We ran r2SCAN+rVV10 on Ge2Sb2S5 (#164) and found that its bulk modulus K is 29 GPa.